## SnHg3S4 (space group I-42m, No. 121), (100) facet, 15.0 Å thick
SG4 results
remark: doubtful: it includes the strain energy of another functional's geometry
surface energy: 0.25 J/m²

## Ba6NiAu (space group P-31c), (10-10) surface, 13.3 Å film
MS1 results
remark: doubtful: it includes the strain energy of another functional's geometry
surface energy: 0.34 J/m²

## LaScCu4 (space group P6/mmm, No. 191), (10-10) facet, 11.0 Å thick
r²SCAN+rVV10 results
surface energy: 1.68 J/m²

## CsYSnCl6 (space group P312), (11-20) surface, 3.6 Å film
PBEsol results
surface energy: 0.18 J/m²

## CuGaOS (space group P21/c, No. 14), (110) facet, 8.9 Å thick
r²SCAN+rVV10 results
surface energy: 0.52 J/m²

## NaReF6 (space group Fm-3m, No. 225), (001) facet, 12.6 Å thick
LDA results
remark: doubtful: it includes the strain energy of another functional's geometry
surface energy: 0.33 J/m²

## Ti2CoNi2Si4 (space group P3m1, No. 156), (11-20) facet, 5.8 Å thick
SevenNet-0 (machine-learned potential) results
surface energy: 1.47 J/m²

## KBiSeTe (space group R3m, No. 160), (11-20) facet, 6.6 Å thick
LDA results
remark: doubtful: it includes the strain energy of another functional's geometry
surface energy: 0.55 J/m²

## TlCrVI6 (space group P312, No. 149), (11-20) facet, 14.2 Å thick
LDA results
remark: doubtful: it includes the strain energy of another functional's geometry
surface energy: 0.33 J/m²

## ZrMoSi (space group Pnma, No. 62), (001) facet, 16.3 Å thick
HSE06 results
remark: doubtful: it includes the strain energy of another functional's geometry
surface energy: 2.67 J/m²

## CuGaGe (space group F-43m, No. 216), (110) facet, 4.1 Å thick
PBEsol results
surface energy: 0.94 J/m²

## MgYScAl (space group F-43m, No. 216), (110) facet, 10.0 Å thick
r²SCAN+rVV10 results
remark: doubtful: it includes the strain energy of another functional's geometry
surface energy: 1.36 J/m²

## BaMg3 (space group P63/mmc, No. 194), (0001) facet, 5.4 Å thick
PBEsol results
surface energy: 0.51 J/m²

## Al2Cu (space group P21/m), (010) surface, 8.4 Å film
PBEsol results
surface energy: 1.16 J/m²

## Au2Cu2SnBi (space group I4mm, No. 107), (100) facet, 8.4 Å thick
MACE-MPA-0 (machine-learned potential) results
surface energy: 0.61 J/m²

## Pt6Ni5Al (space group C2/m, No. 12), (100) facet, 19.4 Å thick
PBEsol results
surface energy: 1.94 J/m²

## CsClF (space group I4/mmm, No. 139), (110) facet, 9.0 Å thick
r²SCAN+SOC results
remark: doubtful: it includes the strain energy of another functional's geometry
surface energy: 0.13 J/m²

## Ta4Mo3 (space group C2/m, No. 12), (100) facet, 15.2 Å thick
r²SCAN results
surface energy: 3.02 J/m²

## AuO (space group P21/c, No. 14), (110) facet, 10.9 Å thick
r²SCAN+D3(BJ) results
surface energy: 1.36 J/m²

## PdNi5 (space group P-62m, No. 189), (10-10) facet, 15.1 Å thick
r²SCAN results
remark: doubtful: it includes the strain energy of another functional's geometry
surface energy: 2.22 J/m²

## Zr4ZnIn (space group C2/m, No. 12), (110) facet, 3.6 Å thick
PBEsol results
surface energy: 1.74 J/m²

## V3Zn3Al (space group P63/m, No. 176), (0001) facet, 8.7 Å thick
r²SCAN results
surface energy: 1.76 J/m²

## Fe2CoNi3 (space group Cmmm, No. 65), (100) facet, 3.5 Å thick
r²SCAN results
surface energy: 2.54 J/m²

## CuHg2InSe4 (space group Cm, No. 8), (010) facet, 4.2 Å thick
r²SCAN results
surface energy: 0.22 J/m²